AM05 run on trigonal SrZn2P2 (P-3m1, #164), Au_Zn center, sublattice concentration 1/12 finished: energy of substitution = 0.83 eV
SevenNet-0 (machine-learned potential) run on monoclinic Zr2Sn2S5Se3 (Cm, #8), Cl_S center (site 2 of 3), sublattice concentration 1/10 finished: energy of substitution = -0.82 eV
PET-OMat-S (machine-learned potential) run on tetragonal NaZnSb (sodium zinc antimonide) (P4/nmm, #129), Ag_Zn center, sublattice concentration 1/8 finished: energy of substitution = 0.11 eV
MACE-MPA-0 (machine-learned potential) run on cubic RuRhAgAl (F-43m, #216), Fe_Ru center, sublattice concentration 1/8 finished: energy of substitution = -0.24 eV
MACE-MPA-0 (machine-learned potential) run on cubic scandium nitride, S_N center, sublattice concentration 1/16 finished: energy of substitution = 0.78 eV
PBEsol+D3 run on orthorhombic Bi2SO5 (Aem2, #39), Sn_Bi center (8-fold site), sublattice concentration 1/8 (remark: doubtful: it includes the strain energy of another functional's geometry) finished: energy of substitution = 0.52 eV
PET-OMat-S (machine-learned potential) run on trigonal GeBi2Sb2Te7 (P3m1, #156), I_Te center (site 5 of 7), sublattice concentration 1/21 (remark: doubtful: it includes the strain energy of another functional's geometry) finished: energy of substitution = -0.20 eV
MACE-MPA-0 (machine-learned potential) run on YScGaN3 (P3m1), S substituting for N (next to 3 Ga and 3 Y), under -3% of biaxial strain in the (0001) plane, 1 in 12 finished: energy of substitution = 1.57 eV
GGA-PBE run on hexagonal ordered W0.5Mo0.5Se2 (P-6m2, #187), In_W center, sublattice concentration 1/4 (remark: doubtful: it includes the strain energy of another functional's geometry) finished: energy of substitution = 4.16 eV
GGA-PBEsol run on trigonal HfSnS2Se2 (P3m1, #156), Sb_S center (next to 3 Hf), sublattice concentration 1/8 (remark: doubtful: it includes the strain energy of another functional's geometry) finished: energy of substitution = 2.97 eV
SevenNet-0 (machine-learned potential) run on Si3C2 (R-3m), B substituting for C (site 2 of 2), 1 in 16 finished: energy of substitution = 0.77 eV
GGA-PBEsol run on Mg2VBr6 (P-31m), Mn substituting for Mg, 1 in 6 finished: energy of substitution = 2.32 eV
MACE-MPA-0 (machine-learned potential) run on rhombohedral InGaZnO4 (IGZO) (R3m, #160), Bi_Zn center, sublattice concentration 1/4 finished: energy of substitution = 1.92 eV
optB88-vdW run on trigonal WMo3Se4Te4 (P3m1, #156), Br_Te center (site 1 of 4), sublattice concentration 1/16 (remark: doubtful: it includes the strain energy of another functional's geometry) finished: energy of substitution = 0.03 eV
GGA-PBEsol run on LaRhSi3 (I4mm), Ga substituting for Si (5-fold site), 1 in 15 finished: energy of substitution = 0.21 eV
r²SCAN run on defect chalcopyrite mercury thiogallate (I-4, #82), Zn_Hg center, sublattice concentration 1/5 finished: energy of substitution = -1.42 eV
PBE+D3(BJ) run on tetragonal BaCu2Se2 (I4/mmm, #139), Cl_Se center, sublattice concentration 1/10 (remark: doubtful: it includes the strain energy of another functional's geometry) finished: energy of substitution = 0.52 eV
SevenNet-0 (machine-learned potential) run on rhombohedral ScZnAlO4 (R3m, #160), Sn_Al center, sublattice concentration 1/4 finished: energy of substitution = 5.18 eV
GGA-PBEsol run on zeta′-Au5Sn, Pb_Sn center, sublattice concentration 1/4 finished: energy of substitution = 0.58 eV
SevenNet-l3i5 (machine-learned potential) run on trigonal ScAl2N3 (P-3m1, #164), O_N center (next to 1 Al and 4 Sc), sublattice concentration 1/18 finished: energy of substitution = -2.71 eV
PET-OMAD-S (machine-learned potential) run on tetragonal TiTaCo6 (P4/mmm, #123), Mo_Ta center, sublattice concentration 1/4 finished: energy of substitution = 0.66 eV
GGA-PBE run on rutile titanium dioxide (P4_2/mnm, #136), Zr_Ti center, sublattice concentration 1/8 finished: energy of substitution = -0.91 eV
r²SCAN run on Sn2Si3C2Ge3 (P1), In substituting for Sn (site 1 of 2), 1 in 6 finished: energy of substitution = -0.17 eV
optB88-vdW run on triclinic Ge2Si (P-1, #2), Sn_Ge center (site 3 of 4), sublattice concentration 1/16 (remark: doubtful) finished: energy of substitution = 0.44 eV
GGA-PBEsol run on orthorhombic In2AlGaAs3Sb (Pmm2, #25), Sn_In center, sublattice concentration 1/8 (remark: doubtful) finished: energy of substitution = 0.84 eV
AM05 run on rhombohedral ordered Ge1.5Si1.5N4 (R3, #146), Al_Si center, sublattice concentration 1/6 (remark: doubtful: it includes the strain energy of another functional's geometry) finished: energy of substitution = 0.88 eV
SevenNet-l3i5 (machine-learned potential) run on hexagonal Nb2CP (P6_3/mmc, #194), N_C center, sublattice concentration 1/8 finished: energy of substitution = -0.75 eV
PBE+D3(BJ) run on trigonal MoWSe3Te (P3m1, #156), As_Se center (site 4 of 6), sublattice concentration 1/18 finished: energy of substitution = 1.41 eV
GGA-PBE run on tetragonal InP (indium phosphide) (I-4m2, #119), C_P center, (001)-oriented, in-plane biaxial strain of -1.5%, 1 of 16 sites doped (remark: doubtful) finished: energy of substitution = 3.10 eV
MACE-MPA-0 (machine-learned potential) run on trigonal WMoSTe3 (P3m1, #156), vanadium atom occupying a molybdenum lattice site, sublattice concentration 1/4 (remark: doubtful: it includes the strain energy of another functional's geometry) finished: energy of substitution = 0.29 eV
PET-OMAD-S (machine-learned potential) run on orthorhombic Sc2AlN3 (Immm, #71), Sn_Sc center, sublattice concentration 1/10 finished: energy of substitution = 4.98 eV
GGA-PBEsol run on fcc lanthanum (Fm-3m, #225), Y_La center, sublattice concentration 1/27 (remark: doubtful) finished: energy of substitution = 0.09 eV